Task: estimate the r²SCAN with half a core hole result for an O atom (of a hydroxyl; neighbours Zn at 2.10 Å (which has 4 O), In at 2.17 Å (5 O), In at 2.65 Å (6 O); H at 0.974 Å; 0.97 Å from the defect) at interstitial H (charge +1; as a hydroxyl; nearest metals Ga at 2.4 Å, Zn at 2.5 Å, In at 2.6 Å, In at 3.1 Å and Zn at 3.1 Å) in amorphous InGaZnO4 (cooled at 3 K/ps) (remark: such values missed their lab check; a learned potential made the glass).
Answer: E_onset(with defect) − E_onset(without defect) for the same atom's O K-edge absorption 1.96 eV and shift in the center of gravity of the O K-edge absorption relative to the same atom without the defect 1.12 eV

Task: estimate the LAK with a full core hole on r²SCAN geometries result for an O atom (of a hydroxyl; neighbours Zn at 1.93 Å (which has 5 O), In at 2.10 Å (6 O); H at 0.973 Å; 0.97 Å from the defect) at interstitial H (charge +1; as a hydroxyl; nearest metals Zn at 2.6 Å, Ga at 2.8 Å, In at 2.8 Å, In at 2.8 Å and Ga at 2.9 Å) in a-InGaZnO (In:Ga:Zn = 2:1:3) (remark: such values missed their lab check; a learned potential made the glass; includes a lasting rearrangement of the glass).
Answer: E_onset(with defect) − E_onset(without defect) for the same atom's O K-edge absorption 1.15 eV and shift in the center of gravity of the O K-edge absorption relative to the same atom without the defect 0.93 eV

Task: estimate the LAK with a full core hole on r²SCAN geometries result for an O atom (neighbours Zn at 2.06 Å (which has 4 O), In at 2.17 Å (5 O), In at 2.22 Å (6 O), In at 2.33 Å (5 O); 2.49 Å from the defect) at an O vacancy (charge 0; the missing O was bonded to 3 In and 1 Zn; nearest metals In at 2.1 Å, Zn at 2.1 Å, In at 2.1 Å, In at 2.4 Å and In at 3.8 Å) in amorphous In-Zn-O with In:Zn = 5:1 (remark: such values missed their lab check; a learned potential made the glass; it may ionize in a larger cell).
Answer: E_onset(with defect) − E_onset(without defect) for the same atom's O K-edge absorption -0.20 eV and shift in the center of gravity of the O K-edge absorption relative to the same atom without the defect -0.39 eV

Task: estimate the r²SCAN with half a core hole result for an O atom (of a hydroxyl; neighbours Zn at 2.08 Å (which has 4 O), Zn at 2.08 Å (5 O), In at 2.18 Å (5 O); H at 0.988 Å; 0.99 Å from the defect) at interstitial H (charge +1; as a hydroxyl; nearest metals Zn at 2.5 Å, Zn at 2.6 Å, Ga at 2.7 Å, In at 2.7 Å and In at 2.9 Å) in amorphous In-Ga-Zn oxide (In:Ga:Zn = 2:2:1) (remark: such values missed their lab check; a learned potential made the glass).
Answer: E_onset(with defect) − E_onset(without defect) for the same atom's O K-edge absorption 2.47 eV and shift in the center of gravity of the O K-edge absorption relative to the same atom without the defect 1.54 eV

Q: What does r²SCAN with half a core hole give for an O atom (of a hydroxyl; neighbours Zn at 2.02 Å (which has 4 O), Zn at 2.04 Å (4 O), Zn at 2.20 Å (5 O); H at 0.972 Å; 0.97 Å from the defect) at interstitial H (charge +1; as a hydroxyl; nearest metals Zn at 2.4 Å, Zn at 2.4 Å, Zn at 2.6 Å, Zn at 2.7 Å and Zn at 2.7 Å) in amorphous In-Zn oxide (In:Zn = 1:5) (remark: such values missed their lab check; a learned potential made the glass)?
A: The E_onset(with defect) − E_onset(without defect) for the same atom's O K-edge absorption is 2.21 eV and the shift in the center of gravity of the O K-edge absorption relative to the same atom without the defect is 1.13 eV.

Task: estimate the r²SCAN with half a core hole result for an O atom (of a hydroxyl; neighbours Ga at 1.83 Å (which has 4 O), Zn at 2.00 Å (4 O); H at 1.035 Å; 1.04 Å from the defect) at interstitial H (charge +1; as a hydroxyl; nearest metals Ga at 2.3 Å, Zn at 2.3 Å, Ga at 2.4 Å, Ga at 2.6 Å and Zn at 2.8 Å) in amorphous Ga-Zn-O with Ga:Zn = 1:1 (remark: such values missed their lab check; a learned potential made the glass).
Answer: E_onset(with defect) − E_onset(without defect) for the same atom's O K-edge absorption 1.88 eV and shift in the center of gravity of the O K-edge absorption relative to the same atom without the defect 1.33 eV

Q: What does LAK with a full core hole on r²SCAN geometries give for an O atom (neighbours Ga at 1.85 Å (which has 4 O), Ga at 1.89 Å (4 O), Ga at 2.05 Å (5 O); 2.8 Å from the defect) at an O vacancy (charge +2; the missing O was bonded to 1 In and 2 Ga; nearest metals In at 2.1 Å, Ga at 2.2 Å, Ga at 2.4 Å, Ga at 3.0 Å and Ga at 3.7 Å) in amorphous In-Ga-O with In:Ga = 1:2 (remark: such values missed their lab check; a learned potential made the glass; includes a lasting rearrangement of the glass)?
A: The E_onset(with defect) − E_onset(without defect) for the same atom's O K-edge absorption is 0.43 eV and the shift in the center of gravity of the O K-edge absorption relative to the same atom without the defect is 0.12 eV.

Q: What does r²SCAN with a full core hole give for an O atom (neighbours Ga at 1.90 Å (which has 4 O), Zn at 1.98 Å (4 O), In at 2.13 Å (5 O); 1.72 Å from the defect) at an O vacancy (charge +2; the missing O was bonded to 3 In and 1 Ga; nearest metals Ga at 2.2 Å, In at 2.3 Å, In at 2.4 Å, In at 2.5 Å and Zn at 3.2 Å) in a-InGaZnO (In:Ga:Zn = 3:1:2) (remark: such values missed their lab check; a learned potential made the glass)?
A: The E_onset(with defect) − E_onset(without defect) for the same atom's O K-edge absorption is -0.10 eV and the shift in the center of gravity of the O K-edge absorption relative to the same atom without the defect is -0.90 eV.

Q: What does r²SCAN with a full core hole give for an O atom (neighbours In at 2.10 Å (which has 4 O), In at 2.11 Å (5 O), In at 2.17 Å (5 O); 1.89 Å from the defect) at an O vacancy (charge +2; the missing O was bonded to 2 In and 1 Zn; nearest metals In at 2.4 Å, Zn at 2.6 Å, In at 2.8 Å, In at 3.0 Å and In at 3.1 Å) in amorphous In-Zn-O with In:Zn = 2:1 (remark: such values missed their lab check; a learned potential made the glass)?
A: The E_onset(with defect) − E_onset(without defect) for the same atom's O K-edge absorption is -0.25 eV and the shift in the center of gravity of the O K-edge absorption relative to the same atom without the defect is 0.07 eV.

Q: What does r²SCAN with a full core hole give for an O atom (of a hydroxyl; neighbours In at 2.16 Å (which has 5 O), In at 2.36 Å (7 O), In at 2.47 Å (6 O); H at 0.979 Å; 0.98 Å from the defect) at interstitial H (charge +1; as a hydroxyl; nearest metals In at 2.7 Å, In at 2.7 Å, In at 2.8 Å, In at 2.9 Å and In at 3.0 Å) in amorphous In-Ga-O with In:Ga = 3:1 (remark: such values missed their lab check; a learned potential made the glass; includes a lasting rearrangement of the glass)?
A: The E_onset(with defect) − E_onset(without defect) for the same atom's O K-edge absorption is 1.78 eV and the shift in the center of gravity of the O K-edge absorption relative to the same atom without the defect is 1.10 eV.

Q: What does r²SCAN with a full core hole give for an O atom (neighbours Ga at 1.89 Å (which has 4 O), Ga at 1.92 Å (4 O), In at 2.25 Å (5 O), In at 2.53 Å (5 O); 2.51 Å from the defect) at an O vacancy (charge +2; the missing O was bonded to 1 In and 3 Ga; nearest metals In at 2.0 Å, Ga at 2.2 Å, Ga at 2.4 Å, Ga at 2.8 Å and Ga at 3.3 Å) in amorphous In-Ga oxide (In:Ga = 1:5) (remark: such values missed their lab check; a learned potential made the glass; includes a lasting rearrangement of the glass)?
A: The E_onset(with defect) − E_onset(without defect) for the same atom's O K-edge absorption is 0.17 eV and the shift in the center of gravity of the O K-edge absorption relative to the same atom without the defect is -0.30 eV.

Task: estimate the r²SCAN with a full core hole result for an O atom (of a hydroxyl; neighbours In at 2.14 Å (which has 5 O), In at 2.27 Å (6 O), In at 2.42 Å (6 O); H at 1.015 Å; 1.02 Å from the defect) at interstitial H (charge +1; as a hydroxyl; nearest metals In at 2.5 Å, In at 2.6 Å, In at 2.7 Å, In at 2.8 Å and In at 2.9 Å) in amorphous In2O3 (remark: such values missed their lab check; a learned potential made the glass).
Answer: E_onset(with defect) − E_onset(without defect) for the same atom's O K-edge absorption 1.85 eV and shift in the center of gravity of the O K-edge absorption relative to the same atom without the defect 1.25 eV

Task: estimate the r²SCAN with half a core hole result for an O atom (neighbours Ga at 1.85 Å (which has 4 O), Zn at 1.97 Å (3 O), Zn at 2.06 Å (3 O), Zn at 2.09 Å (5 O); 2.75 Å from the defect) at an O vacancy (charge 0; the missing O was bonded to 1 Ga and 2 Zn; nearest metals Ga at 1.5 Å, Zn at 1.6 Å, Zn at 2.0 Å, Ga at 3.1 Å and Zn at 3.6 Å) in amorphous Ga-Zn-O with Ga:Zn = 1:2 (remark: such values missed their lab check; a learned potential made the glass).
Answer: E_onset(with defect) − E_onset(without defect) for the same atom's O K-edge absorption -0.76 eV and shift in the center of gravity of the O K-edge absorption relative to the same atom without the defect -0.13 eV

Task: estimate the r²SCAN with half a core hole result for an O atom (of a hydroxyl; neighbours Zn at 2.00 Å (which has 4 O), In at 2.26 Å (5 O), In at 2.40 Å (5 O); H at 0.983 Å; 0.98 Å from the defect) at interstitial H (charge +1; as a hydroxyl; nearest metals Zn at 2.6 Å, In at 2.7 Å, In at 3.0 Å, In at 3.0 Å and In at 3.0 Å) in a-InGaZnO (In:Ga:Zn = 2:1:1) (remark: such values missed their lab check; a learned potential made the glass; includes a lasting rearrangement of the glass).
Answer: E_onset(with defect) − E_onset(without defect) for the same atom's O K-edge absorption 1.96 eV and shift in the center of gravity of the O K-edge absorption relative to the same atom without the defect 1.62 eV

Q: What does r²SCAN with a full core hole give for an O atom (neighbours Ga at 1.90 Å (which has 4 O), In at 2.09 Å (5 O), In at 2.22 Å (6 O), In at 2.43 Å (6 O); 2.0 Å from the defect) at an O vacancy (charge +2; the missing O was bonded to 2 In and 1 Ga; nearest metals Ga at 1.7 Å, In at 2.1 Å, In at 2.3 Å, In at 3.2 Å and Ga at 3.3 Å) in amorphous In-Ga-Zn oxide (In:Ga:Zn = 3:1:1) (remark: such values missed their lab check; a learned potential made the glass)?
A: The E_onset(with defect) − E_onset(without defect) for the same atom's O K-edge absorption is 0.69 eV and the shift in the center of gravity of the O K-edge absorption relative to the same atom without the defect is 0.02 eV.

Task: estimate the LAK with a full core hole on r²SCAN geometries result for an O atom (of a hydroxyl; neighbours Zn at 2.01 Å (which has 4 O), Zn at 2.01 Å (4 O), Zn at 2.04 Å (4 O); H at 0.977 Å; 0.98 Å from the defect) at interstitial H (charge +1; as a hydroxyl; nearest metals Zn at 2.4 Å, Zn at 2.5 Å, Zn at 2.6 Å, Zn at 2.6 Å and Ga at 2.8 Å) in amorphous Ga-Zn-O with Ga:Zn = 1:5 (remark: such values missed their lab check; a learned potential made the glass).
Answer: E_onset(with defect) − E_onset(without defect) for the same atom's O K-edge absorption 2.23 eV and shift in the center of gravity of the O K-edge absorption relative to the same atom without the defect 0.68 eV

Task: estimate the r²SCAN with half a core hole result for an O atom (of a hydroxyl; neighbours Ga at 1.88 Å (which has 5 O), In at 2.59 Å (6 O); H at 0.968 Å; 0.97 Å from the defect) at interstitial H (charge +1; as a hydroxyl; nearest metals Ga at 2.4 Å, Zn at 2.6 Å, In at 3.0 Å, Ga at 3.1 Å and Zn at 3.3 Å) in a-InGaZnO (In:Ga:Zn = 1:3:2) (remark: such values missed their lab check; a learned potential made the glass).
Answer: E_onset(with defect) − E_onset(without defect) for the same atom's O K-edge absorption 1.65 eV and shift in the center of gravity of the O K-edge absorption relative to the same atom without the defect 1.05 eV

Task: estimate the r²SCAN with half a core hole result for an O atom (neighbours Ga at 1.90 Å (which has 4 O), Ga at 1.91 Å (4 O), Zn at 1.95 Å (4 O), Zn at 2.27 Å (4 O); 1.59 Å from the defect) at an O vacancy (charge +2; the missing O was bonded to 1 In, 1 Ga and 2 Zn; nearest metals Zn at 2.1 Å, Zn at 2.3 Å, Ga at 2.3 Å, In at 2.6 Å and Ga at 2.9 Å) in a-InGaZnO (In:Ga:Zn = 1:1:4) (remark: such values missed their lab check; a learned potential made the glass).
Answer: E_onset(with defect) − E_onset(without defect) for the same atom's O K-edge absorption 0.44 eV and shift in the center of gravity of the O K-edge absorption relative to the same atom without the defect -0.32 eV

Q: What does r²SCAN with a full core hole give for an O atom (neighbours Ga at 1.81 Å (which has 4 O), Ga at 1.84 Å (5 O), Zn at 2.06 Å (4 O); 3.53 Å from the defect) at an O vacancy (charge 0; the missing O was bonded to 2 Ga and 1 Zn; nearest metals Ga at 1.4 Å, Ga at 1.6 Å, Zn at 2.4 Å, Ga at 3.1 Å and Ga at 3.3 Å) in amorphous Ga-Zn-O with Ga:Zn = 2:1 (remark: such values missed their lab check; a learned potential made the glass)?
A: The E_onset(with defect) − E_onset(without defect) for the same atom's O K-edge absorption is -0.42 eV and the shift in the center of gravity of the O K-edge absorption relative to the same atom without the defect is 0.33 eV.

Q: What does r²SCAN with half a core hole give for an O atom (neighbours In at 2.04 Å (which has 6 O), In at 2.07 Å (5 O), In at 2.12 Å (6 O); 2.58 Å from the defect) at an O vacancy (charge 0; the missing O was bonded to 3 In and 1 Ga; nearest metals Ga at 1.6 Å, In at 2.0 Å, In at 2.6 Å, In at 2.6 Å and In at 3.6 Å) in a-InGaZnO (In:Ga:Zn = 3:2:1) (remark: such values missed their lab check; a learned potential made the glass)?
A: The E_onset(with defect) − E_onset(without defect) for the same atom's O K-edge absorption is -0.30 eV and the shift in the center of gravity of the O K-edge absorption relative to the same atom without the defect is -0.19 eV.

Q: What does r²SCAN with a full core hole give for an O atom (neighbours Zn at 2.03 Å (which has 4 O), In at 2.18 Å (4 O), In at 2.42 Å (5 O), In at 2.42 Å (6 O); 2.07 Å from the defect) at an O vacancy (charge +2; the missing O was bonded to 1 In and 2 Zn; nearest metals Zn at 2.0 Å, Zn at 2.1 Å, In at 2.2 Å, Zn at 3.4 Å and Zn at 3.6 Å) in amorphous In-Zn-O with In:Zn = 1:1 (remark: such values missed their lab check; a learned potential made the glass)?
A: The E_onset(with defect) − E_onset(without defect) for the same atom's O K-edge absorption is -1.15 eV and the shift in the center of gravity of the O K-edge absorption relative to the same atom without the defect is -0.72 eV.

Q: What does r²SCAN with half a core hole give for an O atom (neighbours Ga at 1.86 Å (which has 5 O), Ga at 1.87 Å (5 O), Ga at 1.94 Å (5 O); 2.64 Å from the defect) at an O vacancy (charge 0; the missing O was bonded to 1 In, 1 Ga and 1 Zn; nearest metals In at 2.3 Å, Zn at 2.3 Å, Ga at 2.6 Å, Ga at 2.6 Å and Zn at 3.2 Å) in a-InGaZnO (In:Ga:Zn = 1:4:1) (remark: such values missed their lab check; a learned potential made the glass; it may ionize in a larger cell; includes a lasting rearrangement of the glass)?
A: The E_onset(with defect) − E_onset(without defect) for the same atom's O K-edge absorption is -0.26 eV and the shift in the center of gravity of the O K-edge absorption relative to the same atom without the defect is 0.32 eV.

Task: estimate the LAK with a full core hole on r²SCAN geometries result for an O atom (neighbours Zn at 1.88 Å (which has 3 O), In at 2.16 Å (5 O), In at 2.23 Å (6 O), In at 2.51 Å (6 O); 2.62 Å from the defect) at an O vacancy (charge +2; the missing O was bonded to 2 In and 2 Zn; nearest metals In at 2.2 Å, Zn at 2.3 Å, Zn at 2.4 Å, In at 2.6 Å and Zn at 3.4 Å) in amorphous In-Zn-O with In:Zn = 1:2 (remark: such values missed their lab check; a learned potential made the glass; includes a lasting rearrangement of the glass).
Answer: E_onset(with defect) − E_onset(without defect) for the same atom's O K-edge absorption -0.44 eV and shift in the center of gravity of the O K-edge absorption relative to the same atom without the defect -0.20 eV

Task: estimate the LAK with a full core hole on r²SCAN geometries result for an O atom (neighbours Ga at 1.82 Å (which has 4 O), In at 2.05 Å (5 O), In at 2.15 Å (6 O); 1.91 Å from the defect) at an O vacancy (charge +2; the missing O was bonded to 2 In, 1 Ga and 1 Zn; nearest metals In at 2.3 Å, In at 2.6 Å, Zn at 2.7 Å, Ga at 2.7 Å and In at 3.4 Å) in a-InGaZnO (In:Ga:Zn = 2:3:1) (remark: such values missed their lab check; a learned potential made the glass).
Answer: E_onset(with defect) − E_onset(without defect) for the same atom's O K-edge absorption 0.50 eV and shift in the center of gravity of the O K-edge absorption relative to the same atom without the defect 0.12 eV

Q: What does r²SCAN with a full core hole give for an O atom (neighbours Zn at 1.83 Å (which has 3 O), Ga at 1.86 Å (4 O), Ga at 1.91 Å (4 O); 3.4 Å from the defect) at an O vacancy (charge +2; the missing O was bonded to 2 In and 2 Zn; nearest metals Zn at 1.8 Å, In at 2.3 Å, In at 2.3 Å, Zn at 2.8 Å and Ga at 3.3 Å) in a-InGaZnO (In:Ga:Zn = 1:1:2) (remark: such values missed their lab check; a learned potential made the glass)?
A: The E_onset(with defect) − E_onset(without defect) for the same atom's O K-edge absorption is 0.04 eV and the shift in the center of gravity of the O K-edge absorption relative to the same atom without the defect is 0.57 eV.

Task: estimate the LAK with a full core hole on r²SCAN geometries result for an O atom (neighbours Zn at 1.81 Å (which has 3 O), Zn at 1.88 Å (4 O), Zn at 2.06 Å (4 O), Zn at 2.07 Å (4 O); 2.76 Å from the defect) at an O vacancy (charge +2; the missing O was bonded to 1 In and 3 Zn; nearest metals Zn at 2.4 Å, In at 2.4 Å, Zn at 2.5 Å, Zn at 2.7 Å and Zn at 2.9 Å) in amorphous In-Zn-O with In:Zn = 1:3 (remark: such values missed their lab check; a learned potential made the glass).
Answer: E_onset(with defect) − E_onset(without defect) for the same atom's O K-edge absorption -0.89 eV and shift in the center of gravity of the O K-edge absorption relative to the same atom without the defect -0.12 eV

Q: What does LAK with a full core hole on r²SCAN geometries give for an O atom (neighbours Ga at 1.97 Å (which has 4 O), In at 2.17 Å (5 O), In at 2.22 Å (6 O), In at 2.24 Å (5 O); 2.65 Å from the defect) at an O vacancy (charge 0; the missing O was bonded to 4 In; nearest metals In at 1.8 Å, In at 1.9 Å, In at 2.4 Å, In at 2.5 Å and Ga at 3.5 Å) in amorphous In-Ga oxide (In:Ga = 2:1) (remark: such values missed their lab check; a learned potential made the glass)?
A: The E_onset(with defect) − E_onset(without defect) for the same atom's O K-edge absorption is -0.19 eV and the shift in the center of gravity of the O K-edge absorption relative to the same atom without the defect is -0.19 eV.

Q: What does r²SCAN with a full core hole give for an O atom (neighbours In at 2.05 Å (which has 4 O), In at 2.16 Å (5 O), In at 2.31 Å (6 O), In at 2.35 Å (6 O); 2.18 Å from the defect) at an O vacancy (charge +2; the missing O was bonded to 3 In and 1 Ga; nearest metals In at 2.4 Å, In at 2.4 Å, Ga at 2.5 Å, In at 2.6 Å and Ga at 3.1 Å) in amorphous In-Ga-O with In:Ga = 1:1 (remark: such values missed their lab check; a learned potential made the glass; includes a lasting rearrangement of the glass)?
A: The E_onset(with defect) − E_onset(without defect) for the same atom's O K-edge absorption is 0.20 eV and the shift in the center of gravity of the O K-edge absorption relative to the same atom without the defect is -0.47 eV.

Q: What does r²SCAN with a full core hole give for an O atom (of a hydroxyl; neighbours Ga at 1.93 Å (which has 5 O), Ga at 1.94 Å (4 O); H at 0.970 Å; 0.97 Å from the defect) at interstitial H (charge +1; as a hydroxyl; nearest metals Ga at 2.5 Å, Ga at 2.5 Å, Zn at 2.9 Å, In at 3.0 Å and In at 3.9 Å) in amorphous In-Ga-Zn oxide (In:Ga:Zn = 1:2:1) (remark: such values missed their lab check; a learned potential made the glass)?
A: The E_onset(with defect) − E_onset(without defect) for the same atom's O K-edge absorption is 1.83 eV and the shift in the center of gravity of the O K-edge absorption relative to the same atom without the defect is 0.84 eV.

Task: estimate the r²SCAN with half a core hole result for an O atom (neighbours Ga at 1.84 Å (which has 4 O), Zn at 2.04 Å (3 O), Zn at 2.06 Å (4 O), Zn at 2.10 Å (5 O); 2.65 Å from the defect) at an O vacancy (charge 0; the missing O was bonded to 1 Ga and 2 Zn; nearest metals Ga at 1.5 Å, Zn at 1.6 Å, Zn at 2.5 Å, Ga at 3.2 Å and Ga at 3.5 Å) in amorphous Ga-Zn-O with Ga:Zn = 5:1 (remark: such values missed their lab check; a learned potential made the glass).
Answer: E_onset(with defect) − E_onset(without defect) for the same atom's O K-edge absorption 0.03 eV and shift in the center of gravity of the O K-edge absorption relative to the same atom without the defect -0.13 eV

Task: estimate the r²SCAN with a full core hole result for an O atom (neighbours In at 2.16 Å (which has 5 O), In at 2.16 Å (5 O), In at 2.26 Å (5 O), In at 2.27 Å (6 O); 2.71 Å from the defect) at an O vacancy (charge +2; the missing O was bonded to 3 In; nearest metals In at 2.1 Å, In at 2.3 Å, In at 2.4 Å, In at 3.0 Å and In at 3.2 Å) in a-InGaZnO (In:Ga:Zn = 5:1:6) (remark: such values missed their lab check; a learned potential made the glass).
Answer: E_onset(with defect) − E_onset(without defect) for the same atom's O K-edge absorption -0.73 eV and shift in the center of gravity of the O K-edge absorption relative to the same atom without the defect 0.17 eV